## Fe2CoNiPd4P4 [I-42m], +6.75% shear strain between [100] and [001]
MACE-MPA-0 (machine-learned potential) results
lowest optical phonon at the zone centre (negative if imaginary): 66.59 cm⁻¹

## ScCuOTe [P4/nmm]
SCAN+rVV10 results
hole mass (harmonic mean over directions): 0.405 m_e

## LaRhAu2 [I4/mmm]
mBEEF results
density of states within about 0.2 eV of the Fermi level: 0.198 states/eV per atom
mean Fermi velocity: 6.464 10⁵ m/s

## Y2Se3 [P-3m1]
GGA-PBEsol results
formation energy: -1.78 eV per atom

## ZnScInSSe3 [P1]
r²SCAN results
lowest optical phonon at the zone centre (negative if imaginary): 67.01 cm⁻¹
mean electronic relative permittivity: 5.933
long-wavelength refractive index (mean over directions): 2.436

## ordered NiGa0.5Al0.5 [Fm-3m]
SCAN results
volume: 11.6 Å³ per atom

## zinc-blende CoN, at 12 GPa
HISS results
remark: without LO-TO splitting
highest zone-center phonon: 733 cm⁻¹

## RbKPb2S3 [Cm]
GGA-PBEsol results
electron effective mass: 0.74 electron masses

## PtAlO2 [R-3m]
HSE results
lowest optical phonon at the zone centre (negative if imaginary): 185.5 cm⁻¹

## ZrNbAlC [P-6m2]
GGA-PBEsol results
remark: without LO-TO splitting
highest zone-center phonon: 616 cm⁻¹

## LaMn2Ge2N [Cmmm], +2% biaxial strain in the (001) plane
LDA results
magnetic moment: 0.00 μB per atom

## Mo2TiS3Se3 [R3], on the lattice of Zr2TiS3Se3
r²SCAN+rVV10 results
mean distance to the nearest neighbour: 2.478 Å
mean distance from the Mo site to its 6 nearest neighbours: 2.541 Å

## ordered Mg0.2Cd0.8Se0.6S0.4 [C2]
PBEsol+D3(BJ) results
electron effective mass: 0.12 electron masses

## Ba2TlIO6 [R3], on the lattice of Sr2TlIO6
GGA-PBEsol results
remark: without LO-TO splitting
highest zone-center phonon: 591 cm⁻¹

## Cs2ScInTe4 [C2]
PET-OMat-S (machine-learned potential) results
formation energy: -0.99 eV per atom

## ordered ZnGe0.5Si0.5As2 [I-42m]
HISS results
volume: 21.7 Å³ per atom

## Mg2C3 [C2/m], +3.6% uniaxial strain along [001]
r²SCAN+D4 results
energy relative to the unstrained cell: 3.506 meV/atom
uniaxial stress, positive in tension: 2.950 GPa

## Ru2PtPd [P4/mmm]
LDA results
formation energy: 0.17 eV per atom

## TaNb3Mo2C3 [P3m1]
LDA results
remark: doubtful: it includes the strain energy of another functional's geometry
formation energy: -0.46 eV per atom

## MnZnCl2 [C2/m], on the lattice of MnHgCl2
HSE results
remark: doubtful: it relaxed to a cell whose proportions differ from the given one's by over 8%
theoretical band gap: 1.79 eV

## BaMg2Pb3S6 [C2/m]
HSE results
theoretical band gap: 1.78 eV

## ZnTe [P6422], -2.4% uniaxial strain along [1-100], other dimensions held
bond-order (force field) results
remark: doubtful: it relaxed to a cell whose proportions differ from the given one's by over 8%
energy relative to the unstrained cell: 3.963 meV/atom
uniaxial stress, positive in tension: -2.175 GPa

## hexagonal BN
HSE results
theoretical band gap: 5.55 eV
experiment: band gap = 5.8 eV (hexagonal, 298 K)

## ZrIr2Ga [I4/mmm]
r²SCAN results
density of states within about 0.2 eV of the Fermi level: 0.233 states/eV per atom
mean Fermi velocity: 8.618 10⁵ m/s

## AgTi4 [I4/mmm], on the lattice of AgAl4
r²SCAN results
mean distance to the nearest neighbour: 2.803 Å
mean distance from the Ti site to its 12 nearest neighbours: 2.835 Å

## Pb9Te2Se [C2/m]
HSE results
formation energy: -0.06 eV per atom

## Zn3Hg3Se2S4 [Cm]
HSE results
theoretical band gap: 1.33 eV

## AgAl3 [P4/nmm]
PET-OMat-S (machine-learned potential) results
formation energy: -0.01 eV per atom

## Ge3SnS2Se2 [Cmmm]
GGA-PBEsol results
theoretical band gap: 0.00 eV

## TaGeSb [P4/nmm]
HSE results
elastic constant C33: 321.7 GPa
elastic constant C44: 85.95 GPa
Poisson's ratio (Hill average): 0.230
longitudinal speed of sound in a polycrystal: 4.942 km/s
transverse speed of sound in a polycrystal: 2.926 km/s
elastic Debye temperature: 362.4 K

## Pb2MgS3 [P-3m1]
GGA-PBEsol results
hole mass (harmonic mean over directions): 0.224 m_e
shear modulus (Hill average): 32.69 GPa
Young's modulus (Hill average): 84.05 GPa
elastic constant C11: 99.97 GPa
elastic constant C12: 42.32 GPa

## NbSi4C2Ge3 [Imm2]
HSE results
density of states within about 0.2 eV of the Fermi level: 0.338 states/eV per atom